## GaAl2InAs2PSb (Pm)
DFT (LDA) results
energy of mixing ΔE_mix (reference states: GaAl3As2PSb and GaIn3As2PSb, both in space group Pm): -0.096 meV atom⁻¹

## SiSbSe3 (R-3)
HISS+SOC results
theoretical band-gap energy: 0.89 eV